## Co5Ga4Al (space group P4/mmm), +1.5% uniaxial strain along [110], other dimensions held
DFT-HSE06 results
E(ε) − E(0): 2.778 meV per atom
applied uniaxial stress (σ > 0 for tension): 5.097 GPa

## ReFeCoGe (space group F-43m)
DFT (LDA) results
net magnetization: 0.7 μB per atom

## scandium cobalt boride (ScCo$_{3}$B$_{2}$) (space group P6/mmm, no. 191)
WC results
DOS near E$_{F}$ (about ±0.2 eV): 0.508 states/eV per atom

## Lu2CCl2 (space group R-3m), +2% uniaxial strain along [1-100], other dimensions held
r2SCAN+D3(BJ) results
average nearest-neighbour interatomic distance: 2.547 Å
shortest C–neighbor distance in the first coordination shell: 2.446 Å
longest C bond length in the first coordination shell: 2.479 Å

## C$_{10}$H$_{5}$ClS$_{3}$ (space group P$\bar{1}$, no. 2)
RS-DDH results
theoretical energy band gap: 2.6 eV

## Heusler TiRu$_{2}$Ga (space group Fm$\bar{3}$m, no. 225)
SevenNet-0 (machine-learned potential) results
Voigt–Reuss–Hill shear modulus: 55.56 GPa
polycrystalline Young's modulus (Hill): 152.6 GPa
single-crystal elastic constant C11: 263.8 GPa
single-crystal elastic constant C12: 169.5 GPa
single-crystal elastic constant C44: 62.03 GPa
ν$_{H}$: 0.373

## Pt$_{3}$SSe$_{3}$Te$_{2}$ (space group Cm, no. 8)
r2SCAN+rVV10 results
DOS near E$_{F}$ (about ±0.2 eV): 0.201 states/eV per atom

## intermetallic La$_{2}$Pt$_{3}$Ag$_{3}$ (space group Amm2, no. 38), (001) biaxial strain, ε = +3.6%
DFT-r2SCAN results
longest Ag bond length in the first coordination shell: 3.432 Å
strain perpendicular to the (001) plane: -5.632 %

## yttrium cobalt phosphide (Y$_{2}$Co$_{5}$P$_{2}$) (space group P4/mmm, no. 123)
DFT (LDA) results
DOS near E$_{F}$ (about ±0.2 eV): 0.699 states/eV per atom
maximum spin magnetic moment on a single atom: 0.000 Bohr magnetons
spin polarisation in the vicinity of the Fermi level: -34.57 %

## titanium indium nitride (Ti$_{2}$InN) (space group R$\bar{3}$m, no. 166)
DFT-HSE06 results
DOS near E$_{F}$ (about ±0.2 eV): 0.369 states/eV per atom
average Fermi velocity: 3.397 10⁵ m/s
Voigt–Reuss–Hill shear modulus: 97.22 GPa
polycrystalline Young's modulus (Hill): 242.2 GPa
single-crystal elastic constant C11: 316.7 GPa
single-crystal elastic constant C12: 75.28 GPa

## cadmium mercury sulfide (Cd$_{5}$Hg$_{2}$S$_{7}$) (space group R3m, no. 160)
Stillinger-Weber (force field) results
Voigt–Reuss–Hill shear modulus: 36.00 GPa
polycrystalline Young's modulus (Hill): 90.75 GPa
single-crystal elastic constant C11: 114.3 GPa
single-crystal elastic constant C12: 38.72 GPa
single-crystal elastic constant C13: 35.84 GPa
single-crystal elastic constant C33: 118.7 GPa

## intermetallic Ni$_{2}$AuZn (space group P4/mmm, no. 123), at 5 GPa
DFT (LDA) results
cell volume per atom: 12 A^3/atom